First-principles data

Within r2SCAN+rVV10, a surface Ru atom (bonded to 9 Ru, and to N, Co and C of the adsorbate; level with the adsorbate-free surface's top heavy atom) beside intact adsorbed Co(CO)3(NO) on bare (0001)-oriented ruthenium surface (surface concentration Γ = 0.99 nm⁻²) (remark: partly dissociated, with a bond stretched by over 18%) is found to have a shortest bond length Ru-Ru of 2.58 Å, a longest bond length Ru-Ru of 2.77 Å, a bond length Ru-N (to the adsorbate) of 2.03 Å, a bond length Ru-Co (to the adsorbate) of 2.47 Å and a bond length Ru-C (to the adsorbate) of 2.47 Å.